First-principles data

## FeCo3 [P4/mmm]
DFT-r2SCAN results
mean atomic volume: 11.2 Å³ per atom

## rhodium(III) oxide(III), no spin
r2SCAN+U results
theoretical electronic band gap: 0.94 eV
experimental value: Rh2O3 (III, Pbca): band gap = 1.2 eV

## SrAs2O6 [P-31m]
DFT-HSE06 results
theoretical direct gap Eg^dir: 5.95 eV

## Cs4CI3 [R-3m]
diffusion Monte Carlo on cohesion (with LDA's fixed nodes, against r2SCAN) results
DMC correction to the cohesive energy: 0.12 eV atom⁻¹